Task: estimate the HSE result for interstitial hydrogen close to the interface of m-HfO₂(001) with amorphous SiO₂ (1.5 Å from interface 1 in a-SiO₂, bonded to 1 O for q = +1 and to 1 Hf + 1 Si for q = -1) (remark: one site in one model; a metastable level; the H stays a proton, with its electrons on the stack's own atoms; this method missed its lab check).
Answer: (+1/0) charge transition level above the VBM of monoclinic HfO₂ 5.27 eV, energy of the monoclinic HfO₂ CBM above the (+1/0) defect transition level 0.41 eV, (+1/0) charge transition level above the VBM of amorphous SiO₂ 5.81 eV, E_CBM(a-SiO₂) − ε(+1/0) 1.66 eV, (0/-1) charge transition level above the VBM of monoclinic HfO₂ 2.83 eV and energy of the monoclinic HfO₂ CBM above the (0/-1) defect transition level 2.85 eV